Simulation summary

Ru6Pt (space group R-3m, rhombohedral), (10-11) face, 9.3 Å thick layer; r²SCAN; work function 4.69 eV
Co2Te2ClBr (space group Pmm2, orthorhombic), atomically thin sheet, 2-layer stack; LDA (remark: doubtful); work function 6.23 eV
Pt2Zn4AlSi, (11-20)-oriented film, ~10 Å thick, indexed on the ordered crystal's axes; HSE; work function 4.77 eV
Hf4CN3 (space group P-3m1, trigonal), (10-10) face, 10.9 Å thick layer; r2SCAN+D3(BJ)-ATM; work function 3.55 eV
Rh5Sn (space group C2/m, monoclinic), (010) face, 3.9 Å thick layer; r²SCAN; work function 4.98 eV
PtCu (space group I41/amd), (001) surface, 20.9 Å film; GGA-PBEsol; work function 5.48 eV
Hf2Mn3Ge (space group P63/mmc, hexagonal), (10-10) face, 8.5 Å thick layer; GGA-PBEsol; work function 4.18 eV
Pt3Au2, (0001)-oriented film, roughly 12 Å in thickness, a {111} face of the cubic parent, outermost platinum substituted with palladium; PBEsol+SOC (remark: doubtful); work function 5.39 eV
Y6Rh5Pd (space group Cmmm), (010) surface, 21.5 Å film; HISS; work function 3.51 eV
SrMg2SnSi (space group I4mm, tetragonal), (100) face, 6.9 Å thick layer; HSE; work function 3.71 eV
La2NiGa6 (space group Fm-3m), (311) surface, 10.6 Å film; SOGGA; work function 3.67 eV
BaCo2N2, (101)-oriented film, ca. 8 Å thick, in the ordered crystal's own setting, outermost Co sites occupied by Zn; GGA-PBEsol; work function 3.50 eV
Ca2NiCuSn4 (space group Amm2, orthorhombic), (010) face, 4.4 Å thick layer; r2SCAN+rVV10; work function 3.59 eV
TaIr3 (space group R-3m), (0001) surface, 17.8 Å film; r²SCAN; work function 5.41 eV
NbSiC2 (space group Pmn21, orthorhombic), (100) face, 6.3 Å thick layer; GGA-PBEsol; work function 4.26 eV
Pt2Cu5 (space group C2/c, monoclinic), (001) face, 13.6 Å thick layer; r²SCAN; work function 4.68 eV